Compound; Space group; Case; Theory; Remark; Result
cubic Ag3 S4 Ti1; P4̄3m; -; r2SCAN+rVV10; has imaginary modes; "most negative phonon frequency -10 cm^-1; phonon cutoff frequency 410 cm^-1"
hexagonal aluminium monoselenide; P6₃/mmc; T/K = 600; r2SCAN+rVV10; -; "cutoff frequency for 50% of the phonon heat transport in 100 nm grains 82 cm^-1; cutoff frequency for 90% of the phonon heat transport in 100 nm grains 119 cm^-1"
tetragonal Mg1 Se4 Sn1 Zn1; I4̄; free holes; HSE06 + SOC; -; "900 K Seebeck coefficient when doped to 1e+18 carriers per cubic centimeter 711 uV/K; 900 K Seebeck coefficient when doped to 1e+19 carriers per cubic centimeter 513 uV/K; 900 K Seebeck coefficient when doped to 1e+20 carriers per cubic centimeter 320 uV/K; 900 K Seebeck coefficient when doped to 1e+21 carriers per cubic centimeter 152 uV/K"
tetragonal B2 Ba1 C2; I4/mcm; -; r2SCAN; -; "average vibrational frequency of the barium atoms 100 cm^-1; average vibrational frequency of the boron atoms 718 cm^-1; average vibrational frequency of the carbon atoms 652 cm^-1"
monoclinic Ag2 Cd1 S3 Si1 Te1; Cm; -; r2SCAN; -; V/N 24.2 Å³ per atom
trigonal Ge1 In1 S3; P3̄1m; T/K = 300; r2SCAN+rVV10; -; "lattice thermal conductivity along the a axis within a single 100 nm grain 4.2 W/(m·K); lattice thermal conductivity along the b axis within a single 100 nm grain 4.2 W/(m·K); single-grain lattice thermal conductivity κl (c axis, 100 nm grain) 0.87 W/(m·K)"
Eu(OH)I; C2/m; -; r2SCAN; -; "average vibrational frequency of the europium atoms 87 cm^-1; average vibrational frequency of the oxygen atoms 353 cm^-1; average vibrational frequency of the hydrogen atoms 1565 cm^-1; average vibrational frequency of the iodine atoms 67 cm^-1"
monoclinic Nb₆C₅; C2/m; T/K = 300; r2SCAN; -; "100 × F_cubic/F_harmonic at classical thermal displacements 11; % of heat-carrying phonon scattering from 4ph processes 13"
PrPd2As2; I4/mmm; -; r2SCAN; -; "unscreened plasma energy ħω_pl 4.5 eV; ⟨v_F²⟩^(1/2) 0.71 ×10⁶ m/s; N(EF) for both spins 0.30 per eV per atom; λe-ph 0.58; electron-phonon coupling parameter for transport 0.58; energy below which phonons contribute 50% of the transport coupling constant λtr 7.6 meV"
C40 chromium disilicide; -; electron transport; r2SCAN + SOC; The undoped crystal's own electrons and holes change the coefficient by 10 μV/K or more up to 10¹⁹ per cm³ at 600 K and up to 10²⁰ at 900 K, and the second set's often at heavier doping and lower temperature too. Those values, of which some even have their sign reversed, hang on the gap, and on giving electrons and holes the same relaxation time. HSE06 gives these bands a gap of 1.37 eV; "300 K Seebeck coefficient when doped to 1e+18 carriers per cubic centimeter -584 uV/K; 300 K Seebeck coefficient when doped to 1e+19 carriers per cubic centimeter -387 uV/K; 300 K Seebeck coefficient when doped to 1e+20 carriers per cubic centimeter -200 uV/K; 300 K Seebeck coefficient when doped to 1e+21 carriers per cubic centimeter -68 uV/K"
rhombohedral Ba3 In1 La1 S6; R3̄c; -; r2SCAN and r2SCAN+rVV10; -; static dielectric constant 14.9
2H-WSe2; P63/mmc; -; r2SCAN+rVV10; -; "mean linear expansion coefficient α at 1000 K 8.0 10⁻⁶/K; mean linear expansion coefficient α at 1300 K 8.0 10⁻⁶/K"